DFT results

We ran HSE06 on Na<sub>10</sub>YbSn<sub>12</sub> (space group I-43m) and found that its calculated band-gap energy is 1.06 eV. We ran r2SCAN on ZrCo<sub>4</sub>Ga (space group F-43m) and found that its calculated band-gap energy is 0.00 eV. When Ba2Zr2Si3O12 (space group P213) is calculated with HSE06, the calculated band-gap energy is 6.14 eV. We ran HSE06 on YMn₄S₈ (space group R3̄m, rhombohedral) and found that its calculated band-gap energy is 0.00 eV. When CuCmOS (space group P4/nmm) is calculated with HSE06, the calculated band-gap energy is 2.57 eV. We ran r2SCAN+U on K<sub>3</sub>Cu<sub>2</sub>FeCl<sub>9</sub> (space group C2/m) and found that its calculated band-gap energy is 0.00 eV. When TlBa<sub>2</sub>(OH)<sub>7</sub> (space group C2/c) is calculated with HSE06, the calculated band-gap energy is 4.11 eV. We ran HSE06 on NaCoInF<sub>6</sub> (space group P-31c) and found that its calculated band-gap energy is 4.38 eV. We ran HSE06 on CaNi<sub>4</sub>O<sub>6</sub> (space group Cmcm) and found that its calculated band-gap energy is 0.00 eV. We ran r2SCAN on Ti<sub>2</sub>Nb<sub>2</sub>Ir (space group I4/mmm) and found that its calculated band-gap energy is 0.00 eV. We ran r2SCAN on Sr<sub>2</sub>AgGa<sub>4</sub>Sn<sub>3</sub> (space group P-4m2) and found that its calculated band-gap energy is 0.00 eV. When Sr<sub>2</sub>OsO<sub>6</sub> (space group P2<sub>1</sub>/c) is calculated with HSE06, the calculated band-gap energy is 2.38 eV. We ran r2SCAN+rVV10 on RbScP2S6 (space group Fdd2) and found that its calculated band-gap energy is 2.88 eV. We ran HSE06 on YScS<sub>3</sub> (space group Pnma) and found that its calculated band-gap energy is 1.12 eV. When Mo2O2(PO4)(P2O7) (space group C2/c) is calculated with HSE06, the calculated band-gap energy is 0.26 eV. When HfTa4Fe5 (space group P4/mmm) is calculated with r2SCAN, the calculated band-gap energy is 0.00 eV.